SevenNet-l3i5 (machine-learned potential) gives HfNiSi3 (P2/m) (+0.8% biaxial strain in the (100) plane) a cell volume per atom of 14.9 Å³ per atom. r²SCAN0 gives MgGa2SiO6 (R3) a strong optical absorption onset E_onset at 10 μm⁻¹ of 7.616 eV, a reflectance at 589 nm of 7.259 %, a refractive index at 589 nm of 1.738, an extinction coefficient k at 589 nm of 0.000, a refractive index at 193 nm of 1.919 and an extinction coefficient k at 193 nm of 0.000. GGA-PBEsol gives intermetallic Mg₃Ni₂In₂ (R3̄m) a cell volume per atom of 17.3 Å³ per atom. r2SCAN meta-GGA gives the barium niobium oxide Ba₂Nb₃O₈ (C2/m) (cell parameters taken from Ba₂Ir₃O₈) a DOS near E_F (about ±0.4 eV) of 0.372 states/eV per atom. DFT-LDA gives the cobalt platinum palladium silicide CoPtPd₂Si₄ (Pm) a cell volume per atom of 13.5 Å³ per atom. PET-OMAD-S (machine-learned potential) predicts that Ga₇As₃Bi₄ (R3m) has a cell volume per atom of 27.6 Å³ per atom. MACE-MPA-0 (machine-learned potential) gives K₅AgO₂Te (P4/mmm) a lowest q = 0 optical phonon frequency ν_opt (minus sign if imaginary) of 63.96 1/cm. GGA-PBEsol predicts that the silver copper aluminum sulfide AgCuAl₂S₄ (I4̄2m) (biaxial ε_∥ = +1%, (001) plane) has an electron effective mass of 0.21 m_e. r2SCAN meta-GGA predicts that Cu₂MnGeS₄ (I4̄2m) (biaxial ε_∥ = -1%, (001) plane) has a lattice parameter a of 5.335 Å, a unit cell dimension c of 10.59 Å, a ρ_calc of 4.219 g/cm³, a mean nearest-neighbour distance of 2.276 Å, a distance from copper to the closest atom in its first coordination shell of 2.285 Å and a longest Cu–neighbour distance in the first coordination sphere of 2.285 Å. As measured, unstrained Cu2MnGeS4 (orthorhombic, Pmn21) has a density of 4.0999 g/cm³ (X-ray density). r2SCAN meta-GGA predicts that the calcium nickel silicide CaNi₃Si₂ (P6/mmm) has a DOS near E_F (about ±0.2 eV) of 0.598 states/eV per atom, a VRH shear modulus G of 76.44 GPa, a Hill-averaged Young's modulus of 193.9 GPa, an elastic constant C11 of 203.2 GPa, an elastic constant C12 of 75.24 GPa and an elastic constant C13 of 108.2 GPa. r2SCAN meta-GGA gives InB₂NAsP (Pm) a strong optical absorption onset E_onset at 10 μm⁻¹ of 2.624 eV, a reflectance at 589 nm of 29.64 %, a refractive index at 589 nm of 3.372, an extinction coefficient k at 589 nm of 0.237, a refractive index at 193 nm of 2.457 and an extinction coefficient k at 193 nm of 2.485. r²SCAN+D3(BJ) gives W₂MoSe₄Te₂ (P3m1) (biaxial ε_∥ = +1.5%, (0001) plane) (remark: doubtful) a hole effective mass (harmonic mean over directions) of 0.915 m_e.